DFT results

monoclinic BrClH$_{2}$Pb$_{2}$Se$_{2}$ in Cm by rVV10 → theoretical band gap E$_{g}$ 1.6 eV
tetragonal AlInLa$_{2}$ in P4/mmm by r²SCAN+D3(BJ) → heat of formation -0.5 eV atom⁻¹